First-principles data

At the r2SCAN level, ZrMn₂Co₂P₂ in Pnnm, orthorhombic shows a crystal density of 7.04 g/cm3, an E_coh of 4.78 eV per atom and an electronic DOS g(EF) of 0.66 per eV per atom. At the DD-r2SCANH with spin-orbit coupling level, Cs₂Pt₃Se₄ in R3̄m, rhombohedral shows a smallest vertical gap relative to the band gap Eg, both from DD-r2SCANH of 0.13 eV. According to r2SCAN, CaCo₂Ni₂B₄ in P4₂mc, tetragonal (no spin) has a ΔEf of -0.3 eV per atom. According to r2SCAN+U, KTi₂F₇ in C2/c, monoclinic has a ΔEf of -3.6 eV per atom.